First-principles data

Crystal & Symmetry & Method & net magnetization [Bohr magnetons per atom] \\
\hline
FeSb$_3$O$_7$ & C222$_1$, No. 20 & DFT (r2SCAN) & 0.00 \\